Simulation summary

tetragonal CaLa2S4 [I-42d] was studied in r²SCAN (remark: signs depend on the cell's orientation), where its electrooptic constant r41 equals -0.74 pm/V and its electrooptic constant r63 equals -0.70 pm/V.
Within r²SCAN, Ca2MgP2 [Cmc21] (remark: signs depend on the cell's orientation) is found to have an electrooptic constant r23 of 1.59 pm/V, an electrooptic constant r42 of 1.14 pm/V, an electrooptic constant r13 of 0.47 pm/V, an electrooptic constant r33 of -0.46 pm/V and an electrooptic constant r51 of -0.30 pm/V.
Within r2SCAN and r2SCAN+rVV10, C4H14Cl2NO8Sm [P21] (remark: signs depend on the cell's orientation) is found to have an electrooptic constant r12 of 0.10 pm/V and an electrooptic constant r41 of 0.05 pm/V.
Within r²SCAN, monoclinic AlO12P2STa [Cc] (remark: signs depend on the cell's orientation) is found to have an electrooptic constant r11 of -2.50 pm/V, an electrooptic constant r33 of 2.11 pm/V, an electrooptic constant r23 of -1.73 pm/V, an electrooptic constant r13 of -1.17 pm/V, an electrooptic constant r42 of -1.15 pm/V and an electrooptic constant r21 of 1.03 pm/V.
Within r2SCAN and r2SCAN+rVV10, trigonal Mo2Te6W [P3m1] (remark: signs depend on the cell's orientation) is found to have an electrooptic constant r33 of 0.36 pm/V, an electrooptic constant r22 of 0.11 pm/V, an electrooptic constant r51 of -0.03 pm/V and an electrooptic constant r13 of -0.02 pm/V.
triclinic MoNb2O8 [P1] was studied in r²SCAN (remark: signs depend on the cell's orientation), where its electrooptic constant r33 equals 0.72 pm/V, its electrooptic constant r21 equals -0.64 pm/V, its electrooptic constant r61 equals 0.58 pm/V, its electrooptic constant r52 equals -0.32 pm/V, its electrooptic constant r23 equals -0.31 pm/V and its electrooptic constant r12 equals -0.30 pm/V.
tetragonal GeSe4Zn2 [I-4] was studied in r²SCAN (remark: signs depend on the cell's orientation), where its electrooptic constant r63 equals -4.13 pm/V, its electrooptic constant r41 equals -3.84 pm/V, its electrooptic constant r51 equals 1.14 pm/V and its electrooptic constant r13 equals 0.69 pm/V.
beta-HgI2O6 was studied in r2SCAN and r2SCAN+rVV10 (remark: signs depend on the cell's orientation), where its electrooptic constant r41 equals 1.14 pm/V and its electrooptic constant r63 equals -0.47 pm/V.
Within r²SCAN, K2ZnP4O12 [Cc] (remark: signs depend on the cell's orientation) is found to have an electrooptic constant r33 of -1.12 pm/V, an electrooptic constant r13 of 0.71 pm/V, an electrooptic constant r42 of 0.55 pm/V, an electrooptic constant r21 of 0.31 pm/V, an electrooptic constant r51 of 0.27 pm/V and an electrooptic constant r53 of -0.25 pm/V.
Within r²SCAN, half-Heusler BiRhZr (remark: signs depend on the cell's orientation) is found to have an electrooptic constant r41 of 1.41 pm/V.
orthorhombic BrNO3 [P212121] was studied in r2SCAN and r2SCAN+rVV10 (remark: signs depend on the cell's orientation), where its electrooptic constant r41 equals -0.30 pm/V, its electrooptic constant r52 equals -0.25 pm/V and its electrooptic constant r63 equals 0.20 pm/V.
monoclinic Al7N8Sc [Cm] was studied in r²SCAN (remark: signs depend on the cell's orientation), where its electrooptic constant r11 equals 1.42 pm/V, its electrooptic constant r23 equals -0.97 pm/V, its electrooptic constant r42 equals -0.97 pm/V, its electrooptic constant r33 equals 0.95 pm/V, its electrooptic constant r21 equals -0.12 pm/V and its electrooptic constant r31 equals -0.09 pm/V.
triclinic Au2BaGeSSe3 [P1] was studied in r2SCAN and r2SCAN+rVV10 (remark: signs depend on the cell's orientation), where its electrooptic constant r51 equals -0.58 pm/V, its electrooptic constant r13 equals 0.47 pm/V, its electrooptic constant r52 equals -0.40 pm/V, its electrooptic constant r41 equals 0.15 pm/V, its electrooptic constant r33 equals 0.12 pm/V and its electrooptic constant r23 equals 0.01 pm/V.
Within r²SCAN, monoclinic Ga2SSe2 [Cc] (remark: signs depend on the cell's orientation) is found to have an electrooptic constant r31 of -0.78 pm/V, an electrooptic constant r53 of 0.49 pm/V, an electrooptic constant r21 of 0.36 pm/V and an electrooptic constant r62 of 0.17 pm/V.
Zn2InPN4 [Pmn21] was studied in r²SCAN (remark: signs depend on the cell's orientation), where its electrooptic constant r33 equals -0.69 pm/V, its electrooptic constant r51 equals 0.53 pm/V, its electrooptic constant r23 equals -0.26 pm/V, its electrooptic constant r13 equals 0.15 pm/V and its electrooptic constant r42 equals 0.06 pm/V.
triclinic BaF12P2 [P1] was studied in r2SCAN and r2SCAN+rVV10 (remark: signs depend on the cell's orientation), where its electrooptic constant r21 equals -0.10 pm/V, its electrooptic constant r32 equals 0.10 pm/V, its electrooptic constant r23 equals 0.07 pm/V, its electrooptic constant r31 equals -0.06 pm/V, its electrooptic constant r11 equals 0.06 pm/V and its electrooptic constant r62 equals -0.04 pm/V.
Within r2SCAN and r2SCAN+rVV10, wurtzite CdTe [P63mc] (remark: signs depend on the cell's orientation) is found to have an electrooptic constant r33 of -6.10 pm/V, an electrooptic constant r13 of 2.82 pm/V and an electrooptic constant r51 of 2.63 pm/V.
Within r²SCAN, monoclinic AgSSeY [P21] (remark: signs depend on the cell's orientation) is found to have an electrooptic constant r22 of 1.00 pm/V, an electrooptic constant r61 of -0.81 pm/V, an electrooptic constant r43 of 0.77 pm/V, an electrooptic constant r52 of 0.58 pm/V, an electrooptic constant r63 of 0.57 pm/V and an electrooptic constant r32 of 0.41 pm/V.
Within r2SCAN and r2SCAN+rVV10, monoclinic S3SeSn4 [Pm] (remark: signs depend on the cell's orientation) is found to have an electrooptic constant r51 of 0.51 pm/V, an electrooptic constant r53 of 0.43 pm/V, an electrooptic constant r42 of 0.40 pm/V and an electrooptic constant r31 of -0.23 pm/V.
monoclinic GeKLaSe4 [P21] was studied in r2SCAN and r2SCAN+rVV10 (remark: signs depend on the cell's orientation), where its electrooptic constant r41 equals 0.11 pm/V and its electrooptic constant r63 equals -0.10 pm/V.
CaSi7N10 [Pc] was studied in r²SCAN (remark: signs depend on the cell's orientation), where its electrooptic constant r62 equals -0.40 pm/V, its electrooptic constant r42 equals -0.37 pm/V, its electrooptic constant r21 equals -0.05 pm/V and its electrooptic constant r31 equals -0.01 pm/V.
Within r2SCAN and r2SCAN+rVV10, B2S2O9 [C2] (remark: signs depend on the cell's orientation) is found to have an electrooptic constant r32 of 0.85 pm/V, an electrooptic constant r61 of -0.63 pm/V, an electrooptic constant r43 of 0.61 pm/V, an electrooptic constant r12 of -0.54 pm/V, an electrooptic constant r41 of -0.35 pm/V and an electrooptic constant r22 of -0.30 pm/V.
Within r²SCAN, triclinic Al2SSe3Zn [P1] (remark: signs depend on the cell's orientation) is found to have an electrooptic constant r13 of -0.17 pm/V, an electrooptic constant r22 of 0.17 pm/V, an electrooptic constant r32 of 0.16 pm/V, an electrooptic constant r23 of 0.13 pm/V, an electrooptic constant r33 of 0.12 pm/V and an electrooptic constant r53 of -0.06 pm/V.
Within r2SCAN and r2SCAN+rVV10, monoclinic Ge2S2Te [Cc] (remark: signs depend on the cell's orientation) is found to have an electrooptic constant r23 of -2.06 pm/V, an electrooptic constant r51 of -1.63 pm/V, an electrooptic constant r42 of -1.08 pm/V and an electrooptic constant r33 of -0.28 pm/V.